Formula	Space group	Case	Method	WF [eV]
(110)-oriented SnTe3 surface	P4/nmm, tetragonal	-	r²SCAN	4.55
(11-23)-oriented KW3Te3 surface	R-3, rhombohedral	-	r²SCAN+rVV10	4.16
La3Pd4Zn7	C2/m	(20-1) surface	r²SCAN	3.59
(21-1)-oriented Ti5O surface	C2/c, monoclinic	-	r²SCAN	3.45
Ba2Sn2Bi	Cmmm	(041) surface	r²SCAN+rVV10	2.96
(12-2)-oriented KHf2S4 surface	P2_1/m, monoclinic	-	PBEsol	3.65
(011)-oriented CoGeSb surface	P2_1/c, monoclinic	-	r²SCAN	4.67
(112)-oriented LiPd2Al surface	I4/mmm, tetragonal	-	r²SCAN+rVV10	4.22